Calculated properties

InCdAsS (space group R3m)
functional: r²SCAN+rVV10, quasi-harmonic to first order
axial thermal expansivity (1/c)(dc/dT) at room temperature from the r2SCAN meta-GGA: 4.3 ×10⁻⁶ K⁻¹

Mg2Si2As3P (space group C2)
functional: r²SCAN, quasi-harmonic to first order
axial thermal expansivity (1/c)(dc/dT) at room temperature from the r2SCAN meta-GGA: 8.6 ×10⁻⁶ K⁻¹

MgSb4O9 (space group P2/c)
functional: r²SCAN, quasi-harmonic to first order
axial thermal expansivity (1/c)(dc/dT) at room temperature from the r2SCAN meta-GGA: 2.7 ×10⁻⁶ K⁻¹

Cu2MgSiSe4 (space group I-42m)
functional: r²SCAN, quasi-harmonic to first order
axial thermal expansivity (1/c)(dc/dT) at room temperature from the r2SCAN meta-GGA: 10.3 ×10⁻⁶ K⁻¹